First-principles data

When a (0001)-oriented Fe2Co2Al surface [R-3m, no. 166] (12.3 Å film) is calculated with r²SCAN, the density of states within about 0.2 eV of the Fermi level is 0.515 states/eV per atom, the spin polarisation near the Fermi level is -32.72 % and the largest spin moment on one atom is 3.042 μB.